Crystal	Case	Theory	Remark	min. d(S–Co), adsorbate S to surface Co [Å]	Largest change in S-H bond length on adsorption [Å]
H2S adsorbed on bare Co(0001)	coverage 1.19 per nm², intact	r²SCAN+rVV10	at best metastable, as a reacted form is lower in r2SCAN+rVV10	2.21	0.020